At the DFT-PBEsol level, Ta2NbWSe8 (space group P-1, no. 2) shows a calculated band gap of 0.00 eV.
At the PBE+D3(BJ) level, ordered Hf0.5Zr0.5Cl4 (space group P-1, no. 2) (-2.4% biaxial strain parallel to (100)) shows a calculated band gap of 3.50 eV.
According to HSEsol, HfSi2O6 (space group C222, no. 21) has a calculated band gap of 6.59 eV.
According to r2SCAN+rVV10, hexagonal GST has a calculated band gap of 0.20 eV. When it is measured, the optical gap is 0.5 eV (hexagonal).